First-principles data

reaction Mo(HN(CH3)2)(N(CH3)2)2N* → Mo(N(CH3)2)2N* + HN(CH3)2* on Mo/N-terminated β-Mo2N(001) by optB88-vdW//rev-vdW-DF2 (remark: this method puts whole depositions too far uphill) → ΔE_rxn (species adsorbed separately) -0.37 eV